Computed values

MgZnSSe (P3m1), +0.8% uniaxial strain along [0001] by PBEsol0 => calculated VBM–CBM gap 3.62 eV
TiCrC (R3m) by PBEsol => DOS near EF (about ±0.2 eV) 0.837 states/eV per atom, avg. Fermi velocity vF 2.362 10⁵ m/s
ScLuO3 (P3m1), +3.6% biaxial strain in the (0001) plane by SevenNet-0 (machine-learned potential) => mean atomic volume 12.3 A^3/atom
InGaNSb (Pm) by PET-OMat-S (machine-learned potential) => bulk elastic modulus 31 GPa
MoMnCN (P6̄m2) by PBE => magnetic moment per atom 0.58 μB/atom
SnSi₂O₆ (C222), (001) in-plane biaxial strain of -1.6% by rigid-ion Morse (force field) => strain energy per atom 2.604 meV/atom, average in-plane stress (σxx + σyy)/2 (tensile > 0) -1.562 GPa
ordered AlP₀.₅Sb₀.₅ (P4/mmm) by PBEsol => formation enthalpy -0.01 eV atom⁻¹
gold dioxide (AuO₂) (P4₂/mnm) by PBE+D3(BJ) => mean atomic volume 12.1 A^3/atom